DFT results

DFT-r2SCAN gives a sodium atom occupying a calcium lattice site (12-fold site) in Ca₃Pd₉B₂Sn (#164) (1-in-6 replacement) a substitution energy of 1.61 eV. DFT-PBEsol predicts that a potassium atom occupying a strontium lattice site in BaSrPtZn (#160) (1-in-7 replacement) has a substitution energy of 0.87 eV.